{"formula": "V_O defect in the interface region of SiO2 on Si(001)", "case": "5.9 Å into the amorphous SiO2 from interface 1, total charge 0, reaction: Si-Si + HCl → Si-Cl + H-Si", "xc": "RPBE", "remark": "one path at one site in one model; may include a change elsewhere in the stack; not checked against measurements", "forward activation energy [eV]": 2.05, "activation energy for the reverse reaction, Ea,r [eV]": 1.39, "ΔE_rxn [eV]": 0.65}
{"formula": "an N dangling bond (backed by two Al and one Ga) near the interface of SiO2 on the polar faces of Al0.25Ga0.75N", "case": "0.8 Å into the Al0.25Ga0.75N from interface 2, the N face, (000-1), of Al0.25Ga0.75N against SiO2, total charge 0, reaction: N-H + H′2 → N-H′ + HH′", "xc": "r2SCAN", "remark": "one path at one site in one model; not checked against measurements", "forward activation energy [eV]": 1.52, "activation energy for the reverse reaction, Ea,r [eV]": 1.52, "ΔE_rxn [eV]": 0.00}
{"formula": "a Ge dangling bond (backed by two Si and one Ge) near the interface of SiO2 on relaxed Si0.25Ge0.75(001)", "case": "0.9 Å into the Si0.25Ge0.75 from interface 1, total charge 0, reaction: Ge• + H2O → Ge-OH + H", "xc": "r2SCAN", "remark": "one path at one site in one model; the released atom ends up bonded, not free; not checked against measurements", "forward activation energy [eV]": 0.99}
{"formula": "a regular Si-O bond near the interface of HfO2/SiO2 on Si0.75Ge0.25(001) strained to Si", "case": "0.5 Å into the amorphous SiO2 from interface 1, the upper (001) face of Si0.75Ge0.25 against SiO2, total charge 0, reaction: Si-O + HCl → Si-Cl + H-O", "xc": "RPBE", "remark": "one path at one site in one model; not checked against measurements", "forward activation energy [eV]": 0.69, "activation energy for the reverse reaction, Ea,r [eV]": 0.40, "ΔE_rxn [eV]": 0.29}